DFT results

- ZnGeP2 (No. 43): HSE06 onset of strong absorption (10 per μm) 2.907 eV, reflectance at 589 nm 28.94 %, refractive index at 589 nm 3.328, refractive index at 193 nm 2.221, extinction coefficient at 193 nm 2.793 [measured: ZnGeP2 (chalcopyrite, I-42d): refractive index = 3.09]